Calculated properties

HfSr2S4 [I4/mmm] by optPBE-vdW -> volume 26.2 Å³/atom